Simulation summary

With GGA-PBE, we obtain for orthorhombic CrSb₂ in Fdd2 a longest center-to-vertex distance in the Sb coordination polyhedron of 2.903 Å. With PBE+D3(BJ), we obtain for monoclinic BiSb₃Te₆ in Pm (-2% strain applied along the [010] axis) a longest center-to-vertex distance in the Sb coordination polyhedron of 3.198 Å and an average strain perpendicular to the loading direction of 0.640 %. Calculations on orthorhombic LaSb₂ in Cmce ((001) plane strained biaxially by -1.2%) with GGA-PBEsol yield a longest center-to-vertex distance in the Sb coordination polyhedron of 3.479 Å and an ε⊥ (normal to the (001) plane) of 1.577 %. Calculations on monoclinic Ge₂Sb₂Se₂Te₃ in Cm (+1% strain applied along the [100] axis) with r2SCAN meta-GGA yield a longest center-to-vertex distance in the Sb coordination polyhedron of 3.333 Å and an average strain perpendicular to the loading direction of -0.078 %. Calculations on monoclinic BiSbSe₃ in Cc ((100) plane strained biaxially by -1%) with GGA-PBE yield a longest center-to-vertex distance in the Sb coordination polyhedron of 2.746 Å and an ε⊥ (normal to the (100) plane) of 0.940 %. Calculations on orthorhombic GaInAsSb in Pmm2 ((100) plane strained biaxially by +1.6%) with GGA-PBEsol yield a longest center-to-vertex distance in the Sb coordination polyhedron of 2.791 Å and an ε⊥ (normal to the (100) plane) of -0.983 %. With r2SCAN meta-GGA, we obtain for monoclinic ordered In₀.₇₅Al₀.₂₅Sb in Cm ((010) plane strained biaxially by +1%) a longest center-to-vertex distance in the Sb coordination polyhedron of 2.878 Å and an ε⊥ (normal to the (010) plane) of -0.626 %. With GGA-PBEsol, we obtain for orthorhombic ordered AlP₀.₂₅Sb₀.₇₅ in Pmm2 ((001) plane strained biaxially by +2%) a longest center-to-vertex distance in the Sb coordination polyhedron of 2.719 Å and an ε⊥ (normal to the (001) plane) of -2.113 %.